Crystal & Symmetry & Method & Remark & Mixing enthalpy with respect to Immm Y$_3$GaSe$_2$ and Immm Y$_3$AlSe$_2$ [meV/atom] \\
\hline
Y$_6$AlGaSe$_4$ & C2/m, #12 & LAK & doubtful: it includes the strain energy of another functional's geometry & 1.081 \\